DFT results

Compound; Space group; Theory; Remark; Energy relative to the P-4 order [meV/atom]
Mg5Cd3S8; P222; PBE; doubtful: it includes the strain energy of another functional's geometry; 1.051